Computed values

* α-cristobalite SiO₂(101) surface with a single-silanol density of 4.9 nm⁻², reaction O-Hf(NEtMe)3* + H2S → O-Hf(NEtMe)2(SH)* + HNEtMe (co-reactant's ligand exchange; following O-H* + Hf(NEtMe)4 → O-Hf(NEtMe)3* + HNEtMe; the grafted Hf is bonded to one O and one OH of the surface), surface supercell of 1.63 nm²: HSE06-D3(BJ)//r2SCAN+rVV10 (remark: r2SCAN+rVV10 missed its lab check on barriers; a lower path may exist; the saddle may be that of another motion) activation barrier (from the adsorbed state) 0.35 eV, transition-state energy (relative to the separated reactants) -0.16 eV, reverse barrier (from the adsorbed products) 0.60 eV, overall barrier (largest rise from any state to a later one, desorption included) 0.46 eV